Simulation summary

Calculations on Na5Nd4Si4O16F (space group I-4) with r2SCAN yield a per-atom electron population of the occupied F(2p) states of 5.6 and a centre of gravity of the occupied F 2p states with respect to the top of the valence band of -3.19 eV.